DFT results

Pt3ZnGa2 (P6/mmm, #191) / r2SCAN / volumetric mass density: 12.52 g/cm³ / energy relative to the most stable decomposition products: 95 meV per atom / energy of cohesion: 4.62 eV/atom / total DOS at the Fermi energy: 0.30 per eV per atom
TbMn2Si2 (I4/mmm, #139) / PBEsol / volumetric mass density: 7.10 g/cm³ / total DOS at the Fermi energy: 0.51 per eV per atom
Tc6RuRh (P-6m2) / r2SCAN / volumetric mass density: 11.71 g/cm³ / energy of cohesion: 6.22 eV/atom / total DOS at the Fermi energy: 0.887 per eV per atom
TiAl2B4 (Immm, #71) / PBEsol / volumetric mass density: 3.75 g/cm³ / total DOS at the Fermi energy: 0.26 per eV per atom
SrSb2SeF (C2/m, #12) / r²SCAN+rVV10 / volumetric mass density: 5.63 g/cm³ / energy relative to the most stable decomposition products: 21 meV per atom / energy of cohesion: 4.00 eV/atom / total DOS at the Fermi energy: 0.01 per eV per atom
TlTaSe2 (P-6m2) / r2SCAN / volumetric mass density: 9.00 g/cm³ / energy relative to the most stable decomposition products: 17 meV per atom / energy of cohesion: 4.53 eV/atom / total DOS at the Fermi energy: 0.47 per eV per atom
BaBiI (P4/nmm, #129) / r2SCAN / volumetric mass density: 6.61 g/cm³ / energy relative to the most stable decomposition products: 8 meV per atom / energy of cohesion: 3.34 eV/atom / total DOS at the Fermi energy: 0.16 per eV per atom
LaTbC4 (C2/m, #12) / r2SCAN / volumetric mass density: 6.17 g/cm³ / energy relative to the most stable decomposition products: 31 meV per atom / total DOS at the Fermi energy: 0.29 per eV per atom
ThIr3P (I4mm, #107) / r2SCAN / volumetric mass density: 16.09 g/cm³ / energy of cohesion: 7.13 eV/atom / total DOS at the Fermi energy: 0.579 per eV per atom
Sc2V3Si4 (P41212) / r2SCAN / volumetric mass density: 4.42 g/cm³ / energy relative to the most stable decomposition products: -44 meV per atom / energy of cohesion: 5.31 eV/atom / total DOS at the Fermi energy: 0.42 per eV per atom
HfMnB4 (P6/mmm, #191) / r2SCAN / volumetric mass density: 8.64 g/cm³ / energy relative to the most stable decomposition products: 30 meV per atom / energy of cohesion: 6.40 eV/atom / total DOS at the Fermi energy: 0.12 per eV per atom
CaMgZr2N4 (P2/m, #10) / r2SCAN / volumetric mass density: 5.04 g/cm³ / energy relative to the most stable decomposition products: 42 meV per atom / energy of cohesion: 5.94 eV/atom
SrMg2Pd2 (Pnma, #62) / r2SCAN / volumetric mass density: 5.16 g/cm³ / energy relative to the most stable decomposition products: 57 meV per atom / energy of cohesion: 3.23 eV/atom / total DOS at the Fermi energy: 0.37 per eV per atom
Sc2Se2S (Immm) / r²SCAN+rVV10 / volumetric mass density: 4.08 g/cm³ / energy relative to the most stable decomposition products: 34 meV per atom / energy of cohesion: 5.40 eV/atom
NaPb2BiS4 (P4/nmm) / r²SCAN+rVV10 / volumetric mass density: 6.41 g/cm³ / energy relative to the most stable decomposition products: 48 meV per atom / energy of cohesion: 3.51 eV/atom / total DOS at the Fermi energy: 0.04 per eV per atom
matlockite-type strontium fluoride iodide / r2SCAN / volumetric mass density: 4.66 g/cm³ / energy relative to the most stable decomposition products: -47 meV per atom / energy of cohesion: 4.45 eV/atom